Computed values

hydroxylated (101) face of α-cristobalite SiO₂ with 4.9 OH nm⁻² present as single silanols, band of the Si-O stretch of OH bonded to Al and Si (mixed with the Al-O stretch of OH bonded to Al; one mode per cell) at the reacting site after the step Al-O-H* + Hf(NMe2)4 → Al-O-Hf(NMe2)3* + HNMe2 (earlier: AlMe3 monomer binds at O-H and loses Me as CH4, then H2O replaces the grafted group's Me with OH, releasing CH4 (twice)), 1.6 nm² cell
functional: r2SCAN+rVV10
remark: the product may have lower forms; less sure, as it couples to atoms that were held
share of the named motion in the band: 65 %

W(110)-(2×1)-O surface, 0.5 ML O in threefold hollows, band of the umbrella of CH3 bonded to N (mixed with the antisymmetric deformation of CH3 bonded to N; 2 modes per cell) at the reacting site after the step SiMe3(NMe2) → SiMe3* + NMe2*, 1.1 nm² cell
functional: r2SCAN+rVV10
remark: the product may have lower forms
share of the named motion in the band: 60 %